Calculated properties

r2SCAN meta-GGA gives a (001) film of TaC (about 11 Å thick) a work function of 3.6 eV. DFT (PBEsol) predicts that the (101̄0) surface of NiAs-type SnCu (10.7 Å film) has a work function of 4.4 eV. r2SCAN meta-GGA gives the (112̄0) surface of rhombohedral CoAuIn₂Al₂ (space group R3̄m) (8.4 Å film) a work function of 4.3 eV. DFT (PBE) gives the (110) surface of orthorhombic PdNiAlBi (space group Pmn2₁) (10.5 Å film) a work function of 4.2 eV.